Q: What does DFT-HSE06 give for CaYSn2 (space group P4/mmm, no. 123)?
A: The bulk modulus is 52 GPa.

Q: What does MACE-MPA-0 (machine-learned potential) give for MgTa2Se6 (space group Imm2, no. 44)?
A: The bulk modulus is 46 GPa.

Q: What does WC give for TiGe2O6 (space group P-31m, no. 162)?
A: The bulk modulus is 235 GPa.

Q: What does PET-OMat-S (machine-learned potential) give for MoRu2Ni2 (space group I4mm, no. 107)?
A: The bulk modulus is 236 GPa.